Calculated properties

CsBaFe2Br8 in P1, No. 1 | r²SCAN+U+rVV10 | energy above hull: 66 meV/atom | density: 3.93 g/cm³
CsK2PbCl5 in Immm, No. 71 | r²SCAN+rVV10 | quadrupole coupling size (K): 2.07 MHz | highest NQR line (K): 1.08 MHz | field gradient Vzz (Pb): 4.64 ×10²¹ V/m² | field gradient's asymmetry (Pb): 0.14
Ba3Lu2O7 in I4/mmm, No. 139 | DFT-r2SCAN | states at the Fermi level per eV per atom of its element (Ba 5d): 0.016 | states at the Fermi level per eV per atom of its element (Lu 5d): 0.030 | states at the Fermi level per eV per atom of its element (Lu 4f): 0.20 | states at the Fermi level per eV per atom of its element (O 2p): 0.48
Ni3Rh2Cu in Fddd | DFT-r2SCAN | site moments (Rh): 0.74 μB | site moments (Cu): 0.10 μB
Ti2Co2RhIrSi2 in P-4m2 | DFT-r2SCAN | electrons per atom (filled shells, Ti 3d): 2.9 | band centre from the Fermi level (filled shells, Ti 3d): -3.15 eV | electrons per atom (filled shells, Co 3d): 7.8 | band centre from the Fermi level (filled shells, Co 3d): -2.82 eV | electrons per atom (filled shells, Rh 4d): 8.3 | band centre from the Fermi level (filled shells, Rh 4d): -4.09 eV
Li4RaP2 in R-3m, No. 166 | r²SCAN + spin-orbit coupling | valence spin splitting: 0.00 meV | valence spin splitting coefficient α: 0.00 eV Å | conduction spin splitting: 0.00 meV | conduction spin splitting coefficient α: 0.00 eV Å
KCuZnS2 in Cmme | DFT-r2SCAN | field gradient Vzz (S): 2.00 ×10²¹ V/m² | field gradient's asymmetry (S): 0.18 | quadrupole coupling size (S): 3.36 MHz | highest NQR line (S): 1.69 MHz
MgMnSnO4 in Imma | r²SCAN+U | nearest neighbours (Sn–O): 2.03 Å | nearest neighbours (Mn–O): 2.06 Å | nearest neighbours (Mg–O): 2.10 Å